Calculated properties

| Compound | Symmetry | Case | Method | Remark | Result |
|---|---|---|---|---|---|
| MgAl2O4 spinel | Fd-3m | electrons | r2SCAN+SOC | - | Seebeck coefficient at 600 K and a carrier concentration of 1e+18 cm⁻³ -464 μV K⁻¹; Seebeck coefficient at 600 K and a carrier concentration of 1e+19 cm⁻³ -269 μV K⁻¹; Seebeck coefficient at 600 K and a carrier concentration of 1e+20 cm⁻³ -104 μV K⁻¹ |
| F8LaSb | No. 11 | electrons | HSE06+SOC | - | Seebeck coefficient at 600 K and a carrier concentration of 1e+18 cm⁻³ -580 μV K⁻¹; Seebeck coefficient at 600 K and a carrier concentration of 1e+19 cm⁻³ -382 μV K⁻¹; Seebeck coefficient at 600 K and a carrier concentration of 1e+20 cm⁻³ -194 μV K⁻¹; Seebeck coefficient at 600 K and a carrier concentration of 1e+21 cm⁻³ -56 μV K⁻¹ |
| O6PdTeZn | No. 163 | holes | HSE06+SOC | - | Seebeck coefficient at 600 K and a carrier concentration of 1e+18 cm⁻³ 829 μV K⁻¹; Seebeck coefficient at 600 K and a carrier concentration of 1e+19 cm⁻³ 631 μV K⁻¹; Seebeck coefficient at 600 K and a carrier concentration of 1e+20 cm⁻³ 432 μV K⁻¹; Seebeck coefficient at 600 K and a carrier concentration of 1e+21 cm⁻³ 233 μV K⁻¹ |
| Y2(SO4)3 | R-3c | holes | r2SCAN+SOC | The holes are so heavy that they may hop rather than move in bands, which the calculation assumes | Seebeck coefficient at 600 K and a carrier concentration of 1e+18 cm⁻³ 829 μV K⁻¹; Seebeck coefficient at 600 K and a carrier concentration of 1e+19 cm⁻³ 631 μV K⁻¹; Seebeck coefficient at 600 K and a carrier concentration of 1e+20 cm⁻³ 432 μV K⁻¹; Seebeck coefficient at 600 K and a carrier concentration of 1e+21 cm⁻³ 235 μV K⁻¹ |
| CuGaTeSe | I212121 | electrons | HSE06+SOC | - | Seebeck coefficient at 600 K and a carrier concentration of 1e+18 cm⁻³ -322 μV K⁻¹; Seebeck coefficient at 600 K and a carrier concentration of 1e+19 cm⁻³ -154 μV K⁻¹; Seebeck coefficient at 600 K and a carrier concentration of 1e+20 cm⁻³ -93 μV K⁻¹ |
| H4MgNiSr | No. 198 | electrons | r2SCAN+SOC | - | Seebeck coefficient at 600 K and a carrier concentration of 1e+18 cm⁻³ -775 μV K⁻¹; Seebeck coefficient at 600 K and a carrier concentration of 1e+19 cm⁻³ -577 μV K⁻¹; Seebeck coefficient at 600 K and a carrier concentration of 1e+20 cm⁻³ -379 μV K⁻¹; Seebeck coefficient at 600 K and a carrier concentration of 1e+21 cm⁻³ -182 μV K⁻¹ |
| BeTe2Zn | No. 115 | holes | r2SCAN+SOC | - | Seebeck coefficient at 600 K and a carrier concentration of 1e+18 cm⁻³ 523 μV K⁻¹; Seebeck coefficient at 600 K and a carrier concentration of 1e+19 cm⁻³ 331 μV K⁻¹; Seebeck coefficient at 600 K and a carrier concentration of 1e+20 cm⁻³ 169 μV K⁻¹; Seebeck coefficient at 600 K and a carrier concentration of 1e+21 cm⁻³ 58 μV K⁻¹ |
| S2Se2Te3Y4 | No. 12 | holes | HSE06+SOC | - | Seebeck coefficient at 600 K and a carrier concentration of 1e+18 cm⁻³ 723 μV K⁻¹; Seebeck coefficient at 600 K and a carrier concentration of 1e+19 cm⁻³ 524 μV K⁻¹; Seebeck coefficient at 600 K and a carrier concentration of 1e+20 cm⁻³ 327 μV K⁻¹; Seebeck coefficient at 600 K and a carrier concentration of 1e+21 cm⁻³ 131 μV K⁻¹ |
| kesterite-type CZTSe | - | holes | r2SCAN+SOC | The undoped crystal's own electrons and holes change the coefficient by 10 μV/K or more up to 10¹⁹ per cm³ at 300 K, up to 10²⁰ at 600 K and up to 10²⁰ at 900 K, and the second set's often at heavier doping and lower temperature too. Those values, of which some even have their sign reversed, hang on the gap, and on giving electrons and holes the same relaxation time. r2SCAN usually makes a gap too narrow. HSE06 gives these bands a gap of 0.75 eV | Seebeck coefficient at 600 K and a carrier concentration of 1e+18 cm⁻³ -65 μV K⁻¹; Seebeck coefficient at 600 K and a carrier concentration of 1e+19 cm⁻³ 87 μV K⁻¹; Seebeck coefficient at 600 K and a carrier concentration of 1e+20 cm⁻³ 254 μV K⁻¹; Seebeck coefficient at 600 K and a carrier concentration of 1e+21 cm⁻³ 117 μV K⁻¹ |
| InPSeS3 | P1 | electrons | r2SCAN+SOC | - | Seebeck coefficient at 600 K and a carrier concentration of 1e+18 cm⁻³ -646 μV K⁻¹; Seebeck coefficient at 600 K and a carrier concentration of 1e+19 cm⁻³ -449 μV K⁻¹; Seebeck coefficient at 600 K and a carrier concentration of 1e+20 cm⁻³ -260 μV K⁻¹; Seebeck coefficient at 600 K and a carrier concentration of 1e+21 cm⁻³ -112 μV K⁻¹ |
| Ba2MgC6O6N6 | R-3 | electrons | r2SCAN+SOC | - | Seebeck coefficient at 600 K and a carrier concentration of 1e+18 cm⁻³ -746 μV K⁻¹; Seebeck coefficient at 600 K and a carrier concentration of 1e+19 cm⁻³ -547 μV K⁻¹; Seebeck coefficient at 600 K and a carrier concentration of 1e+20 cm⁻³ -350 μV K⁻¹; Seebeck coefficient at 600 K and a carrier concentration of 1e+21 cm⁻³ -159 μV K⁻¹ |
| alpha-SrCN2 | Pnma | holes | HSE06+SOC | - | Seebeck coefficient at 600 K and a carrier concentration of 1e+18 cm⁻³ 730 μV K⁻¹; Seebeck coefficient at 600 K and a carrier concentration of 1e+19 cm⁻³ 532 μV K⁻¹; Seebeck coefficient at 600 K and a carrier concentration of 1e+20 cm⁻³ 338 μV K⁻¹; Seebeck coefficient at 600 K and a carrier concentration of 1e+21 cm⁻³ 176 μV K⁻¹ |
| K2SnO2 | P212121 | holes | r2SCAN+SOC | - | Seebeck coefficient at 600 K and a carrier concentration of 1e+18 cm⁻³ 676 μV K⁻¹; Seebeck coefficient at 600 K and a carrier concentration of 1e+19 cm⁻³ 478 μV K⁻¹; Seebeck coefficient at 600 K and a carrier concentration of 1e+20 cm⁻³ 284 μV K⁻¹; Seebeck coefficient at 600 K and a carrier concentration of 1e+21 cm⁻³ 110 μV K⁻¹ |
| AsPSiZn | No. 9 | electrons | HSE06+SOC | - | Seebeck coefficient at 600 K and a carrier concentration of 1e+18 cm⁻³ -557 μV K⁻¹; Seebeck coefficient at 600 K and a carrier concentration of 1e+19 cm⁻³ -363 μV K⁻¹; Seebeck coefficient at 600 K and a carrier concentration of 1e+20 cm⁻³ -191 μV K⁻¹; Seebeck coefficient at 600 K and a carrier concentration of 1e+21 cm⁻³ -67 μV K⁻¹ |
| Al2MgTe4 | No. 82 | electrons | HSE06+SOC | - | Seebeck coefficient at 600 K and a carrier concentration of 1e+18 cm⁻³ -628 μV K⁻¹; Seebeck coefficient at 600 K and a carrier concentration of 1e+19 cm⁻³ -430 μV K⁻¹; Seebeck coefficient at 600 K and a carrier concentration of 1e+20 cm⁻³ -243 μV K⁻¹; Seebeck coefficient at 600 K and a carrier concentration of 1e+21 cm⁻³ -102 μV K⁻¹ |
| Cd4TeSe3 | P-43m | holes | r2SCAN+SOC | The undoped crystal's own electrons and holes change the coefficient by 10 μV/K or more up to 10¹⁸ per cm³ at 900 K, and the second set's often at heavier doping and lower temperature too. Those values hang on the gap, and on giving electrons and holes the same relaxation time. r2SCAN usually makes a gap too narrow. HSE06 gives these bands a gap of 1.21 eV | Seebeck coefficient at 600 K and a carrier concentration of 1e+18 cm⁻³ 597 μV K⁻¹; Seebeck coefficient at 600 K and a carrier concentration of 1e+19 cm⁻³ 400 μV K⁻¹; Seebeck coefficient at 600 K and a carrier concentration of 1e+20 cm⁻³ 213 μV K⁻¹; Seebeck coefficient at 600 K and a carrier concentration of 1e+21 cm⁻³ 84 μV K⁻¹ |